Simulation summary

At the DFT-PBEsol level, Ce$_2$CoIr$_3$B$_4$C$_2$ (C222, no. 21) (remark: doubtful: the average over energy may be far from the value at the Fermi level itself, and can even change the other way) shows a density of states within about 0.4 eV of the Fermi level of 1.077 states/eV per atom.
According to DFT-PBEsol, SnPtS$_2$Te$_2$ (Imm2, no. 44) has a density of states within about 0.4 eV of the Fermi level of 0.284 states/eV per atom.
According to DFT-r2SCAN, Cr$_3$Rh$_{13}$ (Amm2, no. 38) (at 4 GPa) (remark: doubtful) has a density of states within about 0.4 eV of the Fermi level of 1.077 states/eV per atom, a spin polarisation near the Fermi level of 14.21 % and a largest spin moment on one atom of 2.726 μB.
According to vdW-DF2, VSSe (Cm, no. 8) (spins ferromagnetic) has a density of states within about 0.4 eV of the Fermi level of 0.397 states/eV per atom, a spin polarisation near the Fermi level of -47.34 % and a largest spin moment on one atom of 1.073 μB.
At the DFT-r2SCAN level, MgCdRh8Zn4Sn2 (I4/mmm) shows a density of states within about 0.4 eV of the Fermi level of 0.333 states/eV per atom, a shear modulus (Hill average) of 77.90 GPa, a Young's modulus (Hill average) of 203.8 GPa, an elastic constant C11 of 254.6 GPa, an elastic constant C12 of 143.8 GPa and an elastic constant C13 of 137.2 GPa.
At the v2-sregTM level, Ni$_5$Ag$_3$In$_4$ (P3m1, no. 156) shows a density of states within about 0.4 eV of the Fermi level of 0.608 states/eV per atom.
At the DFT-r2SCAN level, IrGe4 (P3121) (+1% uniaxial strain along [11-20]) shows a density of states within about 0.4 eV of the Fermi level of 0.205 states/eV per atom, an energy relative to the unstrained cell of 0.796 meV/atom and a uniaxial stress, positive in tension of 1.503 GPa.
At the r²SCAN+rVV10 level, NbSTe (Cm, no. 8) (at 3 GPa) (remark: doubtful: the average over energy may be far from the value at the Fermi level itself, and can even change the other way) shows a density of states within about 0.4 eV of the Fermi level of 0.615 states/eV per atom.